First-principles data

[optB86b-vdW] CsNaPH (11-20) surface in P3m1, 15.2 Å thick layer: CBM depth below vacuum = 2.27 eV
[DFT-PBEsol] CoPTe in P21/c, (010) surface, 5.8 Å film: CBM depth below vacuum = 4.78 eV
[DFT (r2SCAN)] TlCu3Se2, (100) film, about 14 Å thick: CBM depth below vacuum = 3.78 eV
[rev-vdW-DF2] rhombohedral CrCl3 in R-3, sheet, 2 layers: CBM depth below vacuum = 5.04 eV
[hybrid DFT (HSE06)] titanium orthosilicate (TiSiO4) in P-42_1m, (001) slab, 17.1 Å thick layer: CBM depth below vacuum = 2.58 eV
[DFT-PBEsol] BaTeI (010) surface in Immm, 6.5 Å thick layer: CBM depth below vacuum = 3.14 eV
[DFT (r2SCAN)] In3P2As (100) surface in Pmn2_1, 6.3 Å thick layer: CBM depth below vacuum = 4.46 eV
[DFT (r2SCAN)] Pb3S2Se (100) surface in P2_1/m, 14.6 Å thick layer: CBM depth below vacuum = 3.85 eV